Calculated properties

- CrKO6Te2 [R3]: r²SCAN+U theoretical density 4.58 g/cc, ΔE vs. competing phases 18 meV/atom
- GaN2Y3 [P63/mmc]: r2SCAN meta-GGA rms Fermi velocity 5.28 10⁵ m/s, plasma frequency ω_p along a 4.44 eV, intraband plasma frequency for b-axis polarisation 4.44 eV, plasma energy along the c direction 1.14 eV
- CuIPdTe2 [Pnma]: r2SCAN meta-GGA shear modulus G 24 GPa, Young's modulus 64 GPa
- Ag2NiO6Te [Imma]: r²SCAN+U theoretical band gap 0.0 eV
- HgNiMn2O6 [Cmcm]: r²SCAN+DMFT at 600 K with no U on the anions DMFT absorption onset (α = 5 μm⁻¹) in the insulating state 1.8 eV, solar-weighted absorptance of a 200 nm layer from dynamical mean-field theory 46 %, absorption coefficient at a wavelength of 633 nm from dynamical mean-field theory 8.3 per μm, reflectance at a wavelength of 633 nm from dynamical mean-field theory 23 %, theoretical paramagnetic bandgap E_g in the dynamical mean-field theory optics calculation 1.4 eV
- Pd5SbZn5 [P3m1]: r²SCAN+rVV10 shear modulus G 22 GPa, Young's modulus 62 GPa
- Os2ReZr6(112) [I4/mcm]: r2SCAN meta-GGA workfunction 3.8 eV
- trizirconium tetranitride [Cmcm]: r2SCAN meta-GGA magnetic moment per atom 0.0 μB per atom
- AgNi2O6Te [P1]: r²SCAN+U magnetic moment per atom 0.1 μB per atom
- I3InSn [Pnma]: r²SCAN+rVV10 magnetic moment per atom 0.0 μB per atom
- Cu3VO4 [I-42m]: r²SCAN+U E_form -1.3 eV per atom
- Al2GeSb4Zn [I-42m], carriers: both: PBEsol, with HSE06's band energies μ_e (best axis, full e–ph matrix elements) 1200 cm² V⁻¹ s⁻¹, basal-plane electron mobility (tetragonal, trigonal or hexagonal crystal) 1000 cm² V⁻¹ s⁻¹, electron mobility along the c axis of a tetragonal, trigonal or hexagonal crystal 1200 cm² V⁻¹ s⁻¹, μ(m*_DOS/m_0)^(3/2) for electrons 290 cm² V⁻¹ s⁻¹, electron momentum relaxation time 180 fs, thermopower magnitude at an electron density of 10¹⁸ cm⁻³ from the same model 350 μV K⁻¹
- Cu2GaTe4Zn [I-42m]: r²SCAN+rVV10 theoretical density 6.05 g/cc, ΔE vs. competing phases 13 meV/atom, energy of cohesion 3.17 eV per atom, N(E_F) 0.45 per eV per atom
- B2CTi2(01-15) [R-3m]: r2SCAN meta-GGA surface energy σ 2.6 J/m^2
- CaRhIr [Imma]: r2SCAN meta-GGA average volume per atom 18 Å3/atom
- GeWZr [P4/nmm]: r2SCAN meta-GGA E_form -0.5 eV per atom
- CaN3TiZr [P3m1]: r²SCAN+rVV10 E_form -1.8 eV per atom
- AuCuSiTe4Zn [I-4], temperature: 300, bands: hse06, carriers: electrons, doping: 19: r²SCAN's bands fitted to HSE06's (with spin-orbit coupling) SOC-included HSE06 gap of the input bands 1.10 eV
- LiNbO2 [P63/mmc], gap: HSE06, wavelength: 288, period: 79, width: 24, height: 118: Meep, on r²SCAN with the gap of HSE06 WGP extinction ratio at 288 nm 26.4 dB, wire-grid polarizer transmittance at 288 nm 66 %
- Li3Lu3O12Te2 [Ia-3d]: HSE06 hybrid DFT E_form -2.4 eV per atom
- Cd4OS3(110) [Pmn21]: r2SCAN meta-GGA ionization energy 6.5 eV
- ZnIn2SnP4 [I-42m]: r2SCAN meta-GGA E_form -0.3 eV per atom
- La2Cd14Ga3 [R-3m], element: La: a learned potential, harmonic, on a structure that the potential relaxed and DFT didn't frequency of the softest zone-centre optic mode with a machine-learning interatomic potential (negative when imaginary) 27 1/cm, highest Γ-point phonon frequency without LO-TO splitting (machine-learning potential) 191 1/cm, minimum phonon frequency over cell-doubling q-points with a machine-learned interatomic potential (negative values denote imaginary frequencies) 18 1/cm, imaginary soft-mode frequency from an ML potential (most negative value, 0 if none) 0 1/cm, upper limit of the phonon spectrum predicted by an ML potential 201 1/cm, mean phonon frequency ⟨ω⟩ (MLIP) 95 1/cm
- Ir2Sn2Zn [Pmmn]: GGA-PBEsol average volume per atom 18 Å3/atom